PBEsol gives Ca2AuBi (Fm-3m) a longitudinal speed of sound in a polycrystal of 3.282 km/s, a transverse speed of sound in a polycrystal of 1.840 km/s and an elastic Debye temperature of 205.1 K.
PET-MAD-S 1.6 (machine-learned potential) gives Sr2AgAs (Fm-3m) a longitudinal speed of sound in a polycrystal of 3.574 km/s, a transverse speed of sound in a polycrystal of 2.044 km/s and an elastic Debye temperature of 222.1 K.
PBEsol predicts that Na3In3SeS5 (P31m) has a longitudinal speed of sound in a polycrystal of 4.425 km/s, a transverse speed of sound in a polycrystal of 2.466 km/s and an elastic Debye temperature of 294.5 K.
PBEsol predicts that La6As2SbBi2P (C2/m) has a longitudinal speed of sound in a polycrystal of 3.952 km/s, a transverse speed of sound in a polycrystal of 2.225 km/s and an elastic Debye temperature of 234.3 K.